Calculated properties

Task: estimate the derived from AMSET without the carriers' screening of phonons (r2SCAN's bands fitted to HSE06's, with spin-orbit coupling), and from the phonons' Boltzmann equation (r2SCAN+rVV10) result for tetragonal GeSiS4 (I-4, #82).
Answer: maximum p-type thermoelectric figure of merit at 900 K (κL scaled from 300 K) 0.24

Task: estimate the r2SCAN result for a (102) slab of tetragonal Ni5B3 (I4/mcm, #140) (spin polarisation off).
Answer: E_vac − EF 5.1 eV

Task: estimate the r2SCAN+rVV10 result for a (102) slab of orthorhombic LiSrAs (Pnma, #62).
Answer: specific surface energy 0.9 J m⁻²

Q: What does HSE06 give for tetragonal Cd3ZnSe4 (I-42m, #121)?
A: The average volume per atom is 27 A^3/atom.

Measurements on MnMoO4 (C2/m) find a refractive index of 2.11 (mean index, strongly birefringent).
Task: estimate the PBEsol+DMFT at 600 K with no U on the anions, paramagnetic, at long wavelengths result for α-MnMoO4 (C2/m, #12) (double counting: following, bands: pbesol, kelvin: 600, wavelength: 633).
Answer: n(ω→0) from DMFT 2.153

Task: estimate the r2SCAN+U result for FePO4·H2O (C2/c).
Answer: theoretical direct gap Eg^dir 2.34 eV

Q: What does r2SCAN give for GdIn3 (Pm-3m)?
A: The G-modulus is 31 GPa and the Young's modulus (Y) is 80 GPa.

Task: estimate the Boltzmann equation in r2SCAN+U result for triclinic Sr6LaMn(BO3)6 (P-1, #2).
Answer: κC/(κP + κC) at room temperature (r2SCAN+U phonon BTE) 31.66 % and mean fractional linewidth ⟨Γ/ω⟩ at room temperature from the r2SCAN+U phonon Boltzmann equation 3.80 %

Task: estimate the r2SCAN+U+rVV10 result for MnVO4 (Imma).
Answer: magnetic moment per atom 0.0 μB/atom

Q: What does r2SCAN give for Y4In2N (I4/mmm)?
A: The bulk modulus B0 is 71 GPa.

Task: estimate the TASK result for orthorhombic GaAl4Sb5 (Imm2, #44).
Answer: excess of the minimum direct energy gap over Eg (DFT, TASK functional) 0.33 eV

Q: What does r2SCAN+rVV10 give for tetragonal HgGa2GeAs4 (I-42m, #121)?
A: The lattice thermal conductivity along the a axis at room temperature from the Boltzmann transport equation with r2SCAN is 6.06 W m-1 K-1, the κ_lat,b (300 K, BTE, r2SCAN) is 6.06 W m-1 K-1, the c-axis lattice thermal conductivity at room temperature from the Boltzmann transport equation with r2SCAN is 5.34 W m-1 K-1, the cutoff MFP giving half of the total lattice thermal conductivity at room temperature by the BTE with the r2SCAN meta-GGA is 53.0 nm, the κL (avg., isotopically pure, 300 K, r2SCAN-BTE) is 5.88 W m-1 K-1 and the Γ_4ph/Γ_total of heat-carrying phonons at room temperature (r2SCAN, BTE) is 17.4 %.

Q: What does r2SCAN+rVV10 give for Mo5Cr11 (Pm)?
A: The G-modulus is 117 GPa and the Young's modulus (Y) is 281 GPa.

Q: What does r2SCAN give for a (100) slab of monoclinic RbGaI3 (P21/c, #14)?
A: The specific surface energy is 0.1 J m⁻².

Q: What does r2SCAN give for monoclinic Hf5N2 (C2/c, #15)?
A: The transport spin polarisation Pt (negative for minority spin) is 0.00 %, the ωp,min over all directions is 2.12 eV, the largest plasma energy ħω_p along any direction is 2.35 eV, the ρλ figure of merit is 25.0 10⁻¹⁶ Ω m², the ρλ along the best axis is 22.1 10⁻¹⁶ Ω m² and the resistivity–mean free path product along the least favorable axis is 27.3 10⁻¹⁶ Ω m².

Task: estimate the r2SCAN result for trigonal In2TiF6 (P-3m1, #164).
Answer: magnetic moment per atom 0.0 μB/atom